Q: What does r²SCAN give for aluminum in an interstitial position in 4H-SiC (4H polytype, charge state +3)?
A: The minimum principal value of the onsite force-constant tensor Φii of the aluminum atom is 31.2 eV/Å², the on-site force constant of Al along the intermediate principal axis is 31.2 eV/Å² and the maximum principal value of the onsite force-constant tensor Φii of the aluminum atom is 31.4 eV/Å².

Task: estimate the HSE06 on r2SCAN geometries result for interstitially incorporated La in amorphous Al2SiO5 (net charge +3, mean of the cells) (remark: not checked against measurements; a learned potential made the glass; a lower path may be missing).
Answer: barrier for 10 Å migration out of its deepest site 4.19 eV

Q: What does PBEsol ΔSCF on r2SCAN+rVV10 geometries give for an I atom (bonded to 3 Ru of the surface; one of 4 alike) of reacted SiI4 (split into Si (on Ru) and 4 × I (on Ru)) on uncovered (0001) face of ruthenium (θ = 0.99 nm⁻²) (remark: its lab check passed, but had no case like this; other products may be lower)?
A: The EB(I 3d5/2) (EF = 0, calibrated to one experimental line) is 619.95 eV.

Task: estimate the PBEsol (partly with r2SCAN force constants) + T-matrix and Boltzmann transport result for a hydrogen atom occupying a phosphorus lattice site in ZB InP (neutral charge state, relaxed off-site H, interstitial-vacancy-like configuration) (remark: the same calculation in r2SCAN missed its lab check).
Answer: threshold defect concentration (10% decrease in lattice thermal conductivity κ_lat, 300 K) 1.1e+18 cm^-3 and threshold defect concentration (50% decrease in lattice thermal conductivity κ_lat, 300 K) 2.2e+19 cm^-3

Task: estimate the optB88-vdW//rev-vdW-DF2 result for CH3NCNCH2 on Si-terminated CoSi2(111) (remark: the same calculation in rev-vdW-DF2 missed its lab check).
Answer: ΔE_form with CH4, NH3 and H2 gases as the energy reference 3.99 eV

Q: What does PBE0-D3(BJ)/SMD//B3LYP-D4 with no outer waters give for the aqueous conversion of [Zn(H3SiO4)(OH)(H2O)4] (octahedral, singlet, ligand bound by 1 O, protonated at O ×3) to [Zn(H3SiO4)(OH)(H2O)2] (tetrahedral, singlet, ligand bound by 1 O, protonated at O ×3) (balanced by liquid water; ligand, in any protonation state: silicate) (remark: not checked against measurements)?
A: The standard-state Gibbs free energy change (25 °C) is -16.3 kJ/mol.

Task: estimate the HSE06 ΔSCF on r2SCAN geometries result for the O atom (of those within 4 Å) whose 1s level changes most at an O vacancy holding one H (charge -1; with two electrons trapped on metals) in amorphous In-Ga-Zn oxide (In:Ga:Zn = 3:2:1) (remark: not checked against measurements; a learned potential made the glass; most sites may ionize in a larger cell; some sites include a lasting rearrangement of the glass; most sites are probably less stable than at charge +1).
Answer: O 1s XPS BE shift variability between sites (1 SD, n = 6) 0.37 eV

Task: estimate the B2GP-PLYP-D3(BJ)//ωB97X-D3(BJ) result for the gas-phase negative-ion formation process TeF + e⁻ → F⁻ + Te (remark: not checked against measurements).
Answer: thermodynamic threshold energy at 0 K 0.08 eV

Q: What does r²SCAN give for a tin atom occupying an indium lattice site in InGaZnO4 (space group P2/m) (q = +1 defect on the In lattice site with d(In–O) = 2.17–2.23 Å (×6), Ga/Zn row-ordered model) (remark: such values missed their lab check, which had only other elements)?
A: The ΔEB(In 3d) relative to the perfect crystal (initial state, mean of 6 atoms 3.3 Å from the defect centre) is 0.43 eV and the initial-state shift in Zn 2p core-electron binding energy (ΔCEBE) from its perfect-crystal value, for a single atom 3.6 Å from the defect center is 0.31 eV.

Task: estimate the scalar-relativistic LDA result for an isolated system of one neutral gold atom and one neutral thallium atom (lowest unrestricted SCF solution located) (remark: unlike r2SCAN's).
Answer: net number of unpaired electrons at 0.5 Å 2

Task: estimate the r2SCAN+rVV10//rev-vdW-DF2 result for decomposition of adsorbed CNH2 to adsorbed NH2 and adsorbed atomic carbon on Al-terminated RuAl(100) (remark: not checked against measurements).
Answer: energy of reaction with all species adsorbed separately -0.74 eV

Task: estimate the r2SCAN on PBEsol geometries result for amorphous PdAl (a-PdAl) (amorphized by a melt-quench cycle) (remark: a learned potential made the glass).
Answer: DOS at EF 0.28 states/(eV atom) and energy above the P213 crystal 0.214 eV/atom